DFT results

We ran TASK on near-interface oxygen vacancy in a-Al2O3/a-InGaZnO4 (layer: amorphous Al2O3, distance from interface 2: 5.1 Å, bonded atoms: 3 Al) (remark: one site in one model; one charge is only metastable; the same calculation in HSE06 missed its lab check) and found that its trap energy E_T − E_V for the +1/0 transition, with respect to the a-InGaZnO4 valence band is 2.49 eV.